crystal  symmetry  functional  remark  enthalpy of formation [eV/atom]  measured
6H-B Ba3NiSb2O9  -  r2SCAN+rVV10, corrected for spin-orbit coupling  -  -2.33  -
pyrochlore Cd2Re2O7  -  HSEsol  -  -1.40  -
Cs2MgGe3Se8  P212121, No. 19  rVV10  -  -0.70  -
CuF  F-43m, No. 216  vdW-DF3-opt2  -  -0.86  -
MnSn2  I4/mcm, No. 140  DFT (LDA)  -  0.04  formation enthalpy -27.4 kJ/mol (tetragonal, 298 K)
Na2SO4-V  -  HSEsol  -  -1.96  formation enthalpy -1384.5 kJ/mol (298 K)
B1 ScN  -  hybrid DFT (HSE06)  -  -2.08  formation enthalpy -75 kcal/mol (298 K)
CaCl2-type CaBr2  -  rev-vdW-DF2  -  -2.09  formation enthalpy -161.3 kcal/mol
LiYbW2O8  P2/c, No. 13  DFT (LDA)  -  -2.71  -
CeWO4Cl  Pc, No. 7  r2SCAN+D3  -  -2.86  -
LiYF4  I41/a, No. 88  DFT (r2SCAN)  -  -4.07  -
K4Si23 clathrate  -  SCAN  -  -0.02  -
K3NaSn3Se8  P4/nbm, No. 125  revPBE  -  -0.76  -
delafossite CuFeO2  R-3m  BLYP  -  -1.05  formation enthalpy -127.3 kcal/mol, or -1.38 eV/atom (single crystal, 298 K)
Ba2B10O17  P-1, No. 2  hybrid DFT (HSE06)  it relaxed far from the starting structure  -2.69  -
Hg7InS6Cl5  P-1, No. 2  DFT (PBE)  -  -0.47  -